{"formula": "Hg₂Al₂S₅", "sg": "C2", "xc": "r2SCAN meta-GGA", "bulk modulus [GPa]": 39}